With r2SCAN+rVV10, we obtain for a shorted capacitor of polar (Pca21) Hf0.5Zr0.5O2 (001) between W(001) electrodes (8 cation planes thick, ordered alloy, bcc W strained to fit the film, abrupt single-domain model, polarization counted from cubic fluorite) (remark: this method missed its lab check; the electrode is strained by up to 5.2%; includes any change in the interface's bonding) a change in the electron barrier on polarization switching (pointing away from the electrode minus toward it) of -0.20 eV, a change in the electron barrier on polarization switching (pointing away from the electrode minus toward it, scaled to a thick film) of -0.19 eV and an effective screening length of -0.015 Å.
With PBEsol with a finer k-mesh on r2SCAN+rVV10 geometries, we obtain for an orthorhombic (Pca2_1) Hf0.5Zr0.5O2(001) ferroelectric capacitor with Mo(110) electrodes at zero bias (8-cation-plane ordered alloy film, ε_biaxial = +2%, Mo (bcc) strained to match, abrupt contacts, single-domain state, P vs. cubic fluorite) (remark: the same calculation in r2SCAN+rVV10 missed its lab check; includes any change in the interface's bonding) a change in the electron barrier on polarization switching (pointing away from the electrode minus toward it) of 0.08 eV.
Calculations on a shorted capacitor of polar (Pca21) Hf0.5Zr0.5O2 (111) between Ru(0001) electrodes (6 cation planes thick, ordered alloy, hcp Ru strained to fit the film, abrupt single-domain model, polarization counted from cubic fluorite, with 1/2 O removed and 1/2 N added for each outermost cation at its top interface, at the top electrode) with RPBE on r2SCAN+rVV10 geometries (remark: the same calculation in r2SCAN+rVV10 missed its lab check; includes any change in the interface's bonding) yield a change in the electron barrier on polarization switching (pointing away from the electrode minus toward it) of 0.03 eV.
With LDA on r2SCAN+rVV10 geometries, we obtain for a shorted capacitor of tetragonal (P4mm) PbTiO3 (001) between Pt(001) electrodes (17 cation planes thick, ending in PbO, at -3% biaxial strain, fcc Pt strained to fit the film, abrupt single-domain model) (remark: the same calculation in r2SCAN+rVV10 missed its lab check; a band edge may be pinned at the Fermi level; includes any change in the interface's bonding) a change in the electron barrier on polarization switching (pointing away from the electrode minus toward it) of 0.74 eV.
With RPBE on r2SCAN+rVV10 geometries, we obtain for (0001)-oriented wurtzite Al0.67Sc0.33N between shorted (110)-oriented platinum electrodes (single-domain film of 8 cation layers, minority cations ordered in zigzag chains, sharp interfaces, fcc Pt electrodes strained to the film lattice) (remark: the same calculation in r2SCAN+rVV10 missed its lab check; the electrode is strained by up to 6.5%; includes any change in the interface's bonding) a change in the electron barrier on polarization switching (pointing away from the electrode minus toward it) of 0.15 eV.
With LDA on r2SCAN+rVV10 geometries, we obtain for an orthorhombic (Pca2_1) Hf0.5Zr0.5O2(001) ferroelectric capacitor with Al(111) electrodes at zero bias (t_FE = 8 cation layers, ordered alloy, Al (FCC) strained to match the FE, single domain, abrupt metal/FE interfaces, P = 0 for cubic fluorite) (remark: the same calculation in r2SCAN+rVV10 missed its lab check; the electrode is strained by up to 6.9%; includes any change in the interface's bonding) a change in the electron barrier on polarization switching (pointing away from the electrode minus toward it) of -0.04 eV.
With spin-polarized r2SCAN+rVV10 on geometries relaxed without spin, we obtain for a short-circuited TiN(111)/Hf0.5Zr0.5O2(001)/TiN(111) capacitor with a polar Pca2_1 film and Ti-terminated electrodes (8 cation planes thick, ordered alloy, rock-salt TiN strained to fit the film, abrupt single-domain model, polarization counted from cubic fluorite, with 1/2 F added for each outermost cation at its top interface, at the top electrode) (remark: the same calculation in r2SCAN+rVV10 missed its lab check; sensitive to spin; includes any change in the interface's bonding) a change in the electron barrier on polarization switching (pointing away from the electrode minus toward it) of -0.19 eV.
With RPBE on r2SCAN+rVV10 geometries, we obtain for a shorted capacitor of tetragonal (P4mm) BaTiO3 (001) between RuO2-ended SrRuO3(001) electrodes (17 cation planes thick, ending in BaO, cubic perovskite SrRuO3 strained to fit the film, abrupt single-domain model, with Sr in place of all the outermost cations at its top interface, at the bottom electrode) (remark: the same calculation in r2SCAN+rVV10 missed its lab check; sensitive to spin; a band edge may be pinned at the Fermi level; includes any change in the interface's bonding) a change in the electron barrier on polarization switching (pointing away from the electrode minus toward it) of 0.69 eV.
Calculations on a short-circuited TiB2(0001)/Hf0.5Zr0.5O2(001)/TiB2(0001) capacitor with a polar Pca2_1 film and Ti-terminated electrodes (8 cation layers thick, ordered alloy, AlB2-type TiB2 strained to match the film, abrupt interfaces, single domain, polarization relative to cubic fluorite) with PBEsol with a finer k-mesh on r2SCAN+rVV10 geometries (remark: the same calculation in r2SCAN+rVV10 missed its lab check; a band edge is near the Fermi level in r2SCAN+rVV10, so carriers may spill into the film; includes any change in the interface's bonding) yield a change in the electron barrier on polarization switching (pointing away from the electrode minus toward it) of 0.47 eV.
Calculations on a short-circuited WN(0001)/ZrO2(111)/WN(0001) capacitor with a polar Pca2_1 film and N-terminated electrodes (monodomain ferroelectric 6 cation layers thick, NiAs-phase WN strained to be commensurate with it, sharp interfaces, zero of polarization at cubic fluorite) with r2SCAN+rVV10 (remark: this method missed its lab check; an electrode reconstructed; includes any change in the interface's bonding) yield a change in the electron barrier on polarization switching (pointing away from the electrode minus toward it) of 0.92 eV, a change in the electron barrier on polarization switching (pointing away from the electrode minus toward it, scaled to a thick film) of 2.09 eV and an effective screening length of 0.293 Å.
Calculations on t-PbTiO3(001) (space group P4mm) between Rh-terminated RhAl(001) electrodes in short circuit (16 cation planes thick, ending in TiO2 below and PbO above, CsCl-type RhAl strained to fit the film, abrupt single-domain model, at the bottom electrode) with r2SCAN+rVV10 (remark: this method missed its lab check; the electrode is strained by up to 7.8%; carriers spilled into the film in r2SCAN+rVV10, so barriers and fields reflect a pinned band edge, not the interface; includes any change in the interface's bonding) yield a change in the electron barrier on polarization switching (pointing away from the electrode minus toward it) of 1.33 eV, a change in the electron barrier on polarization switching (pointing away from the electrode minus toward it, scaled to a thick film) of 1.54 eV and an effective screening length of 0.074 Å.
With PBEsol with a finer k-mesh on r2SCAN+rVV10 geometries, we obtain for an orthorhombic (Pca2_1) HfO2(001) ferroelectric capacitor with Ir(111) electrodes at zero bias (sharp-interface monodomain model, 8 cation planes, fcc Ir strained to the film's in-plane cell, cubic fluorite reference for P) (remark: the same calculation in r2SCAN+rVV10 missed its lab check; the electrode is strained by up to 6.4%; includes any change in the interface's bonding) a change in the electron barrier on polarization switching (pointing away from the electrode minus toward it) of -0.05 eV.
With TASK on r2SCAN+rVV10 geometries, we obtain for a PbZr0.5Ti0.5O3(001) slab in the tetragonal P4mm phase between two O-terminated RuO2(101) contacts held at equal potential (11 cation planes thick, ending in PbO, ordered alloy, rutile RuO2 strained to fit the film, single domain) (remark: the same calculation in r2SCAN+rVV10 missed its lab check; the electrode is strained by up to 5.5%; an interface reacted; includes any change in the interface's bonding) a change in the electron barrier on polarization switching (pointing away from the electrode minus toward it) of 1.06 eV.
Calculations on (0001)-oriented wurtzite AlN between shorted (111)-oriented aluminum electrodes (10 cation layers thick, fcc Al strained to match the film, abrupt interfaces, single domain) with PBEsol on r2SCAN+rVV10 geometries (remark: the same calculation in r2SCAN+rVV10 missed its lab check; an electrode reconstructed; includes any change in the interface's bonding) yield a change in the electron barrier on polarization switching (pointing away from the electrode minus toward it) of -0.07 eV.
Calculations on a wurtzite GaN(0001) capacitor with Ti(0001) electrodes under short-circuit boundary conditions (8 cation planes thick, hcp Ti strained to fit the film, single domain) with PBEsol on r2SCAN+rVV10 geometries (remark: the same calculation in r2SCAN+rVV10 missed its lab check; an electrode reconstructed; an interface reacted; carriers spilled into the film in r2SCAN+rVV10, so barriers and fields reflect a pinned band edge, not the interface; includes any change in the interface's bonding) yield a change in the electron barrier on polarization switching (pointing away from the electrode minus toward it) of -1.17 eV.
Calculations on a polar o-phase (Pca21) HfO2(001) capacitor with NiO2-terminated LaNiO3(001) top and bottom electrodes shorted together (8 cation planes thick, cubic perovskite LaNiO3 strained to fit the film, abrupt single-domain model, polarization counted from cubic fluorite) with RPBE on r2SCAN+rVV10 geometries (remark: the same calculation in r2SCAN+rVV10 missed its lab check; the electrode is strained by up to 6.6%; an electrode reconstructed; a band edge is near the Fermi level in r2SCAN+rVV10, so carriers may spill into the film; includes any change in the interface's bonding) yield a change in the electron barrier on polarization switching (pointing away from the electrode minus toward it) of 0.25 eV.
With RPBE on r2SCAN+rVV10 geometries, we obtain for (0001)-oriented wurtzite Al0.75Sc0.25N between shorted (111)-oriented chromium electrodes (8 cation layers thick, ordered alloy with zigzag minority-cation chains, bcc Cr strained to match the film, abrupt interfaces, single domain) (remark: the same calculation in r2SCAN+rVV10 missed its lab check; the electrode is strained by up to 7.1%; an electrode reconstructed; sensitive to spin; includes any change in the interface's bonding) a change in the electron barrier on polarization switching (pointing away from the electrode minus toward it) of -0.06 eV.